Formula & Space group & System & Method & Remark & Result \\
\hline
cadmium tin fluoride CdSnF6 & R-3 & Al_Sn, 1 in 4 & PBE & doubtful & substitution energy -0.5 eV \\
Bi2Sb2S3Te3 & - & Ti_Sb (6-fold site) in a sheet, 1 in 4 & revPBE & - & largest spin moment on one atom 0.565 μB \\
Li7SbO6 & R3 & - & PBEsol & - & theoretical widest gap near the Fermi level 3.716 eV; theoretical gap between filled and empty levels 3.716 eV \\
CaSO4 & F-43m & (110) surface, 12.0 Å film & PBEsol & - & ionization potential 7.3 eV \\
niobium tungsten telluride NbWTe4 & Cm & atomically thin sheet, 1 layer & r²SCAN & doubtful: it includes the strain energy of another functional's geometry & formation energy -0.3 eV per atom \\
β-Ga2O3 & - & (100) facet, 6.1 Å film & PBE & - & ionization potential 7.0 eV \\
hafnium titanium nitride HfTi2N3 & P-3m1 & vanadium-for-Ti substitution, 1 in 8 & PBEsol & - & lattice constant a 3.055 Å; lattice constant c 7.390 Å; mean distance from the doped site to its 6 nearest neighbours 2.127 Å; change in volume per atom -0.697 % \\
intermetallic Mn2Fe3 & Immm & (001) facet, 18.8 Å film & PET-OMat-S (machine-learned potential) & - & surface energy 2.7 J/m² \\
zirconium platinum silicide ZrPtSi2 & Pmc21 & - & PBEsol & - & lowest optical phonon at the zone centre (negative if imaginary) -39.53 cm⁻¹ \\
barium strontium titanium oxide Ba2SrTi3O9 & Amm2 & Vac_Ti^{0} (site 1 of 3), 30-atom cell & PBEsol & - & net spin moment of the cell 3.998 μB; largest spin moment on one atom 0.370 μB \\
BiSbSeTe2 & - & atomically thin sheet & HSE06 & doubtful & electron affinity 4.4 eV \\
YScTa2Ga4As4 & C222 & neutral As vacancy (14-fold site), 24-atom cell & PBEsol & - & density of states within about 0.4 eV of the Fermi level 0.543 states/eV per atom \\